step Al(N(CH3)2)Br2* → AlBr2* + N(CH3)2* on the Al/Sc-terminated Al3Sc(111) surface; RPBE//rev-vdW-DF2 (remark: this method puts whole depositions too far uphill); ΔE of reaction with adsorbates at infinite separation: 0.21 eV
cleavage of the CFI–Br bond in gas-phase CFBrI; ωB97M-V//ωB97X-D3(BJ) (remark: not checked against measurements); BDE at 0 K: 1.97 eV
GeH4 on fluorinated m-HfO2(-111), surface F density 18.3 × 10¹⁴ cm⁻², coverage 0.76 per nm², intact; RPBE-D3//r²SCAN+rVV10 (remark: not checked against measurements; the surface is metastable, as it has a lower form); adsorption energy (negative if bound): -0.17 eV
gaseous Hf(O)H2, name: dihydridooxohafnium; PBE0-D3(BJ)//ωB97X-D3(BJ) (remark: not checked against measurements); first vertical ionization energy: 10.19 eV; IP_ad (cation rearranges during geometry optimization): 7.29 eV; vertical EA: 1.43 eV; electron affinity (adiabatic): 1.46 eV; vertical electron detachment energy of the anion: 1.58 eV
pristine (0001) facet of α-phase Al2O3, F atom (bonded to Al of the surface; F-surface Al 1.66 Å) of reacted MoF6 (split into F4Mo (on Al and O) and 2 × F (on Al)), coverage 0.73 per nm²; r²SCAN on r²SCAN+rVV10 geometries (remark: other products may be lower); Bader effective charge of fluorine in the ground state: -0.84 e; final-state partial charge on F from Bader analysis, including the charge of the core hole: 0.01 e; Bader electrons gained by the adsorbate upon core-hole creation (overestimates the charge transfer): 0.19
gas-phase abstraction Ir(acac)(cod) + OH → Ir(CH3C(O)CHC(CH2)O)(cod) + H2O, acac: acetylacetonate, cod: 1,5-cyclooctadiene; ωB97X-D3(BJ); distance between the C and H atoms of the reacting bond in the first reactant: 1.10 angstrom; Mayer bond order (MBO) of the reactive C–H bond in the first reactant: 0.95; Hirshfeld atomic charge on iridium in reactant 1: 0.20 e; Hirshfeld charge of the reaction-site C atom in the first reactant: -0.11 e
clean TiN(100) vs. a-SiO2 with 4.1 OH/nm², initial uptake of tricarbonyl(trimethylenemethane)ruthenium after the inhibitor ethanol (100 Pa; a full layer wherever it stays), precursor at 10 Pa; transition-state theory on optB88-vdW//r²SCAN+rVV10 (no better than guessing on published processes) (remark: r2SCAN+rVV10 missed its lab check on sticking probabilities; first steps on ideal surfaces, not a film's selectivity; one patch of a glass that a learned potential made; the reference surface relaxed to a lower form; the slab has a lower form; this approach missed its lab check on selectivity; uptake on TiN(100) may be too low); log10 of the uptake rate on TiN(100) over that on SiO2 at 150 °C: -23.9
c-silicon, (B_Si + V_Si) complex, net spin 0 μB at charge +1 and 1 μB at charge 0; DD-r²SCAN (remark: the carrier changes its orbital on the way; from an extrapolated curve; such barriers missed their lab check, and real ones can be far lower); classical activation energy for electron capture at charge +1, from the CC diagram: 1.40 eV
bare Cu2O(111) surface, ordered monolayer of the thiol C11H24OS (R-SH → RS* + H*, R = 11-hydroxyundecyl, H* on a surface anion); BEEF-vdW on rev-vdW-DF2 geometries (remark: this kind of calculation missed its lab check; a non-stoichiometric surface may be more stable; at one density or more, the molecules pull a cation off the surface, and may etch it; at one density or more, includes a rearrangement of the surface); grafting density that minimizes the energy per molecule (candidates 3.23 and 4.84): 3.23 molecules/nm²
NH2/NH-terminated β-Si3N4(0001) with 6.0 NH2 nm⁻² and 6.0 NH nm⁻², N atom (in C4H12NSi; bonded to 2 C and Si; accepting an H bond from N) of the adsorbed product of the step N-H* + SiMe2(NMe2)2 → N-SiMe2(NMe2)* + HNMe2, coverage 0.67 per nm²; r²SCAN ΔSCF on r²SCAN+rVV10 geometries (remark: not checked against measurements; the product may have lower forms); N 1s binding energy shift relative to N bonded to 2 C and one Si in gas-phase SiMe2(NMe2)2: -0.97 eV; initial-state N 1s CLS (ref.: N bonded to 2 C and Si in gas-phase BDMADMS): -0.07 eV; final-state screening contribution to the N 1s core-level shift vs N bound to 2 C and one Si in gaseous bis(dimethylamino)dimethylsilane: -0.90 eV
(10-14) CoCl2, top Co atom (originally bonded to 5 Cl) carrying 1 Br (the surface has 1 Cl fewer), 1.49 nm² cell; r²SCAN+rVV10; Bader charge q of the cobalt atom: 1.18 e; outward atomic displacement of Co: 0.01 angstrom; d_min(Co–surface): 2.32 angstrom; remaining back-bond count of the Co atom to the surface: 4
zinc-blende gallium arsenide (space group F-43m), point defect O_i, charge -2, no free-carrier scattering, 1e20 defects/cm³; HSE06 (partly with r²SCAN force constants) + T-matrix and Boltzmann transport (remark: the same calculation in r2SCAN missed its lab check on dopants that give free carriers; the defect's scattering is probably a little low); decrease in the lattice contribution to the thermal conductivity at 300 K: 48 %; added lattice thermal resistivity Δ(1/κL) at 300 K: 20 m K/kW
rock-salt magnesium oxide, point defect Al_i; DD-RSH-CAM (remark: a lower state may be missing; a charge may not be stable; this method missed its lab check on levels); zero-phonon line energy E_ZPL for capture of a hole by the defect with charge +2: 6.03 eV; lattice reorganization energy λ (h⁺ capture, initial q = +2): 2.85 eV; mean phonon energy of the q → q + 1 hole-capture transition with q = +2: 52 meV; Huang–Rhys factor S (lower bound, hole capture, q = +2): 55.3; classical barrier height Eb for nonradiative h⁺ capture at q = +2: 0.88 eV; emission peak energy for radiative hole capture in charge state +2: 3.17 eV
the reaction CH2NH2* → CH2NH* + H* on Ni-terminated δ-Ni2Si(100) (axes b < a < c); harmonic transition-state theory on optB88-vdW//rev-vdW-DF2 (remark: the same calculation in rev-vdW-DF2 missed its lab check on barriers); log10 of the forward rate constant in s⁻¹ at 200 °C: 3.3; log10 of the forward rate constant in s⁻¹ at 300 °C: 5.2; log10 of the forward rate constant in s⁻¹ at 400 °C: 6.5; lg(k_rev/s⁻¹) at 300 °C, site-normalised, unit coverages: 5.6
H-covered Mo5Si3(110) surface with Si termination (atomic H adlayer), 1.01 nm² cell; rev-vdW-DF2; electron work function at a surface coverage of 13.9 nm⁻²: 4.77 eV; mean atoms-in-molecules (Bader) net charge per adsorbate at 13.9 per square nanometre: -0.40 e; electron work function at a surface coverage of 15.9 nm⁻²: 4.65 eV; mean atoms-in-molecules (Bader) net charge per adsorbate at 15.9 per square nanometre: -0.42 e; electron work function at a surface coverage of 19.9 nm⁻²: 4.67 eV; mean atoms-in-molecules (Bader) net charge per adsorbate at 19.9 per square nanometre: -0.39 e
BaCu2As2 (space group I4/mmm), r2SCAN structure; r²SCAN + Boltzmann transport with a constant relaxation time (remark: this method missed its lab check on Hall coefficients for a constant mean free path); low-field ordinary Hall constant at 295 K for a field applied along the a direction (positive if hole-like): 2.97 ×10⁻¹⁰ m³/C; low-field ordinary RH (295 K, H ∥ c): 0.922 ×10⁻¹⁰ m³/C; direction-averaged ordinary low-field Hall coefficient RH at 295 K (negative for electrons): 2.29 ×10⁻¹⁰ m³/C
shorted metal-insulator-metal capacitor with VN(110) electrodes and a wurtzite AlN(0001) dielectric, 8 cation planes thick, rock-salt VN strained to fit the film, abrupt single-domain model; RPBE on r²SCAN+rVV10 geometries (remark: the same calculation in r2SCAN+rVV10 missed its lab check; the electrode is strained by up to 7.3%; an electrode reconstructed; includes any change in the interface's bonding); electron barrier with polarization pointing away from the electrode minus that with it pointing toward the electrode: 0.46 eV
gaseous HfCp2Br, name: bromobis(cyclopentadienyl)hafnium; ωB97X-D3(BJ); energy of zero-point vibrations: 4.651 eV
gaseous Zn(NEt2), name: (diethylamido)zinc; ωB97X-D3(BJ); Hirshfeld atomic charge of Zn: 0.25 e; NEt2 ligand charge (Hirshfeld): -0.25 e; Hirshfeld ρs(Zn): 0.84; Hirshfeld spin on the diethylamide ligand: 0.15
OH-terminated amorphous InGaZnO4 (6.9 OH/nm²), reaction O-H* + SiH3(NiPr2) → O-SiH3* + HNiPr2 (first ligand exchange), 1.16 nm² cell; rev-vdW-DF2//r²SCAN+rVV10 (remark: not checked against measurements; one patch of a glass that a learned potential made); E_ads before reaction (negative = bound): -0.78 eV; reaction energy from separated reactants to separated products: -0.70 eV; energy of reaction from isolated reactants to isolated products, at the best site identified: -0.84 eV
Ga–O bond cleavage in GaF2(H2O)-OGa(OH)2(H2O) (a cluster model of Ga2O3) by HF2⁻ in aqueous solution, 3 further explicit waters, etchant at 1 mol/L, a path on which the metal first binds the new group; r²SCAN-D4/SMD//B3LYP-D4 (remark: this method missed its lab check; includes the metal's uptake of water; the metal may hold too few waters; forms with a further bridge, which can be much lower, were left out); relative free energy of the product complex (PC) at 25 °C, with the sum of the isolated reactants set to zero: -48.2 kJ mol⁻¹
a parallel bilayer of WS2 in AbA BcB stacking, at -1% biaxial strain, sites lettered from the bottom, anions in capitals; r²SCAN+rVV10 (remark: not checked against measurements); areal density of electrons transferred from the bottom to the top layer: 1.52 ×10¹² cm⁻²
Ge–O bond-breaking reaction in acid hydrolysis of SiGe oxide with H3O⁺(aq), modeled by the Ge(OH)2F-OSiH3 cluster, 3 further explicit waters, etchant at 1 mol/L, associative path; PBE0-D3(BJ)/SMD//B3LYP-D4 (remark: this method missed its lab check; probably too high, as the hydronium must stay beside the bond); effective activation Gibbs energy at 25 °C (maximum rise above the lowest preceding minimum, reactants included): 51.3 kJ mol⁻¹; log₁₀(k_TST/s⁻¹) per bond (25 °C, [etchant] = 1 M): 3.8
amorphous SiO2 surface with 4.1 F atoms per nm², reaction aniline → NHPh* + H* (by N-H scission, opening one of the surface's Si-O bonds), 1.45 nm² cell; ωB97M-V//r²SCAN+rVV10 (remark: r2SCAN+rVV10 missed its lab check on barriers; one patch of a glass that a learned potential made; the slab has a lower form); activation barrier relative to the adsorbed state: 1.43 eV; energy of the transition state with respect to the separated reactants: 0.66 eV
bare TiN(100), MoO2Cl2 adsorbed on a full inhibitor layer of 1,2,4-triazole (bound by triazole → C2H2N3* + ½ H2; 5.6 per nm²), less one molecule per cell,, 1.78 nm² cell; rev-vdW-DF2//r²SCAN+rVV10 (remark: not checked against measurements); E_ads of the molecule (negative = bound): -1.33 eV
C(CCH)CHCHCHCH ring adsorbed on Al/Co-terminated CoAl(110); rev-vdW-DF2 (remark: this method missed its lab check); formation energy w.r.t. CH4(g) + H2(g): 6.94 eV
amorphous 3:1:2 indium-gallium-zinc oxide, In atom (bonded to 6 O; 3.12 Å from the defect) at interstitial H (charge -1; as a hydroxyl; nearest metals Zn at 2.4 Å, Zn at 2.4 Å, In at 2.6 Å, In at 2.7 Å and In at 2.9 Å); HSE06 on r²SCAN geometries (remark: such values missed their lab check, which had only other elements; a learned potential made the glass; the structure isn't a minimum in HSE06; it may ionize in a larger cell; metals trap two of the electrons, and in HSE06 such forms are almost never as stable as charge +1; includes a lasting rearrangement of the glass); ¹¹⁵In nuclear quadrupole coupling constant (C_Q): 94 MHz
cation-deficient wurtzite Zn0.67Mg0.33O with 4.17% of cation sites vacant to compensate Ce on 4.17% of cation sites, stress-free, one quasi-random Zn28Mg16Ce2O48 cell; HSE06 (remark: the same calculation in r2SCAN+rVV10 missed its lab check); high-frequency relative permittivity ε∞ perpendicular to c: 3.35; high-frequency relative permittivity ε∞ along c: 3.42
CH2CH + O → C2H2 + OH reaction with all species adsorbed on Cu(111); harmonic transition-state theory on r²SCAN+rVV10//rev-vdW-DF2 (remark: the same calculation in rev-vdW-DF2 missed its lab check on barriers); log₁₀(k1/s⁻¹), forward step, per site with θ = 1 for each adsorbed reactant, T = 200 °C: 4.3; log₁₀(k1/s⁻¹), forward step, per site with θ = 1 for each adsorbed reactant, T = 300 °C: 5.8; log₁₀(k1/s⁻¹), forward step, per site with θ = 1 for each adsorbed reactant, T = 400 °C: 6.9; lg(k_rev/s⁻¹) at 300 °C, site-normalised, unit coverages: 0.0
fourth transition state in the aqueous cleavage of the Si-N bond of Si(NH2)3-N(SiH3)2 (a cluster model of silicon nitride) by HF with H3O⁺, 3 further explicit waters, etchant at 1 mol/L, its parts already together, associative path; at this point: Si-F forms; B3LYP-D4/C-PCM; d(Si–N) for the bond to the leaving group: 1.729 angstrom; abs(ν_imag): 111 1/cm; r(Si–F, forming): 2.739 angstrom; angle between the forming bond and the leaving-group bond: 169 degrees
the gas-phase dissociative ionization e⁻ + Sn(O)Me2 → SnMe2 + O⁺ + 2 e⁻; ωB97M-V//ωB97X-D3(BJ) (remark: not checked against measurements); thermochemical threshold at 0 K: 17.34 eV
wurtzite AlN with Y on 8.33% of the cation sites, (0001) film at -1% biaxial strain, one quasi-random Al44Y4N48 cell; LDA (remark: not checked against measurements); stiffened longitudinal acoustic velocity along c: 10.08 km s⁻¹